{"compound": "Cu2ZnSnS4", "space_group": "I-42m", "system": "Ti substituting for Cu, 1 in 8", "method": "PBEsol+DMFT", "largest long-lived d-shell local moment in the paramagnetic state [Bohr magnetons]": 1.756, "largest instantaneous d-electron local moment [Bohr magnetons]": 2.073}
{"compound": "MoZrHfN3", "space_group": "P-6m2", "method": "DFT-PBEsol", "density of states within about 0.4 eV of the Fermi energy [states/eV per atom]": 0.534}
{"compound": "HfAgKS3", "space_group": "Cmcm", "method": "DFT-HSE06", "theoretical band gap [eV]": 1.90}
{"compound": "Li2AgMnCl6", "space_group": "P1", "system": "Se substituting for Cl (site 5 of 6), 16.7% Se", "method": "mBJ", "remark": "doubtful: the run may have ended in a false, metastable or unconverged electronic or spin state", "total spin magnetic moment of the cell [Bohr magnetons]": 5, "highest spin moment of any atom [Bohr magnetons]": 3.711}